Computed values

Ti$_{2}$HfCN$_{2}$ in C2, No. 5 was studied in DFT (PBE), where its theoretical band gap equals 0.00 eV.
A sheet of PbSiCSn in Pmm2 (2 layers) was studied in rev-vdW-DF2, where its mean distance to the nearest neighbour equals 2.212 Å, its height between the outermost atoms equals 13.35 Å and its mean spacing of the layers equals 8.552 Å.
InGaNAs(11$\bar{2}$0) surface in P3m1, No. 156 (film thickness 5.6 Å) was studied in DFT (PBEsol), where its electron affinity equals 4.69 eV.
Y$_{2}$BiO$_{2}$(100) surface in I4/mmm, No. 139 (film thickness 9.7 Å) was studied in DFT (PBE), where its density of states within about 0.2 eV of the Fermi level equals 0.198 states/eV per atom.
The $\mathrm{C_{Si}}$ (q = 0) defect (3-fold site) in Si$_{2}$CGe in P3m1, No. 156 (calculated in a cell of 36 atoms) was studied in DFT (PBE), where its density of states within about 0.4 eV of the Fermi level equals 0.237 states/eV per atom.
A neutral O vacancy (next to 1 Ge, 1 Si and 1 Sn) in Sn2GeSiO8 in Cmmm (24-atom cell, from the pure elements) was studied in MACE-MPA-0 (machine-learned potential), where its defect formation energy equals 3.63 eV.
Within GFN1-xTB (tight binding), the $\mathrm{P_{S}}$ defect in a sheet of MoS$_{2}$ (12.5% P-doped) is found to have a theoretical widest gap near the Fermi level of 1.039 eV and a theoretical gap between filled and empty levels of 0.000 eV.
PtAu in P4/mmm, No. 123 was studied in PET-MAD-S 1.6 (machine-learned potential), where its elastic Debye temperature equals 179.6 K.
Within revPBE+D3(BJ), In$_{6}$Ga$_{2}$Se$_{5}$S$_{3}$ in Pm, No. 6 (remark: doubtful: it includes the strain energy of another functional's geometry) is found to have an energy of formation of -0.54 eV per atom.
A 2D slab of InSbSe$_{3}$ in R3m, No. 160 (2 layers thick) was studied in rVV10, where its cleavage energy equals 0.41 J/m².
Within DFT (PBEsol), Sb$_{4}$Se$_{3}$Te$_{3}$(110) surface in P$\bar{1}$, No. 2 (film thickness 7.0 Å) is found to have an ionization potential of 4.91 eV.
Within AM05, Al$_{3}$GaTe$_{4}$ in I$\bar{4}$2m, No. 121 is found to have an energy of formation of -0.08 eV per atom.
A neutral Al-on-P antisite in GaAl3PAs3 in R3m (32-atom cell) was studied in DFT (PBEsol) (remark: doubtful: the moment doesn't fit the electron count, so bands are partly filled on this k-mesh), where its theoretical widest gap near the Fermi level equals 0.263 eV and its theoretical gap between filled and empty levels equals 0.000 eV.
Within WC, Hf$_{3}$Ti in Imm2, No. 44 (remark: doubtful: it includes the strain energy of another functional's geometry) is found to have an energy of formation of 0.03 eV per atom.
Within DFT (PBE), the $\mathrm{Mg_{In}}$ defect in Y$_{2}$ScInN$_{4}$ in C2/m, No. 12 (1 out of 4) (remark: doubtful: it includes the strain energy of another functional's geometry) is found to have a substitution energy of -1.04 eV.
Within DFT (PBEsol), the (10-10) surface of LaPd2Zn in P63/mmc (11.4 Å film) is found to have a mean distance to the nearest neighbour of 2.668 Å, a distance between the film's outermost nuclei of 9.797 Å and a shortest distance between two atoms of 2.561 Å.
Within DFT (PBE), the (100) surface of orthorhombic MgGeN2 in Pna21 (8.2 Å film) is found to have an ionization potential of 4.83 eV.
AlOCl in Pmmn, No. 59 was studied in PBEsol+D3, where its theoretical band gap equals 5.67 eV.
Within PET-OMat-S+D3(BJ) (machine-learned potential), In$_{4}$Al$_{2}$P$_{5}$Sb in Pm, No. 6 is found to have a volume of 24.9 Å³ per atom.
When AlYO3 (orthorhombic, Pnma) is measured, the density is 5.35 g/cm³ (single crystal, undoped). AlYO$_{3}$ in P3m1, No. 156 was studied in DFT (PBEsol), where its lattice constant a equals 3.317 Å, its lattice constant c equals 6.228 Å, its density equals 4.587 g/cm³, its mean distance to the nearest neighbour equals 1.962 Å and its shortest distance between two atoms equals 1.777 Å.
Co$_{3}$Si(0001) surface in P6$_{3}$/mmc, No. 194 (film thickness 5.9 Å) was studied in DFT (PBEsol), where its surface energy equals 2.54 J/m².
Lu$_{2}$YN$_{3}$ in Immm, No. 71 was studied in PET-MAD-S 1.6+D3(BJ) (machine-learned potential), where its volume equals 13.5 Å³ per atom.
Ta$_{3}$Fe in Fm$\bar{3}$m, No. 225 was studied in WC (remark: doubtful: it includes the strain energy of another functional's geometry), where its energy of mixing from Ta and Fe in the Im-3m structure equals -10.12 meV/atom.
A 2D slab of BiSbTe$_{3}$ in R$\bar{3}$m, No. 166 (3 layers thick) was studied in revPBE+D3(BJ) (remark: doubtful), where its electron affinity equals 4.23 eV.
MoCr$_{3}$O$_{8}$ in Pm, No. 6 was studied in DFT (PBE), where its lattice constant a equals 4.854 Å, its lattice constant b equals 2.921 Å, its lattice constant c equals 9.467 Å and its β of the conventional cell equals 90.97 °.
A 2D slab of Hf$_{2}$ZrSe$_{6}$ in C2/m, No. 12 (1 monolayer) was studied in PBE+D3(BJ), where its electron affinity equals 5.03 eV.
Within DFT (PBE), the $\mathrm{Zn_{Al}}$ defect in Ti$_{3}$Nb$_{3}$Al$_{2}$C$_{4}$ in P$\bar{3}$m1, No. 164 (25% Zn-doped) is found to have a lattice constant a of 3.109 Å, a lattice constant c of 18.89 Å, a mean distance from the doped site to its 12 nearest neighbours of 3.002 Å and a change in volume per atom of 0.051 %.
D0a NbNi$_{3}$(100) surface (film thickness 6.3 Å) was studied in DFT (r2SCAN), where its work function equals 4.73 eV.
NiSi$_{2}$(111) surface in Fm$\bar{3}$m, No. 225 (film thickness 18.7 Å) was studied in PET-MAD-S 1.6 (machine-learned potential), where its surface energy equals 1.25 J/m².
Within DFT (PBEsol), CdZnS$_{2}$(11$\bar{2}$0) surface in P3m1, No. 156 (film thickness 5.9 Å) is found to have an ionization potential of 6.11 eV.
CdZnAlGa$_{3}$O$_{8}$ in R3m, No. 160 was studied in PBEsol+U, where its mean electron mass equals 0.25 electron masses.
Si substituting for Sb in K3SbSe4 in R3c (1 in 4) was studied in DFT (PBE), where its net spin moment of the cell equals 1 μB and its largest spin moment on one atom equals 0.135 μB.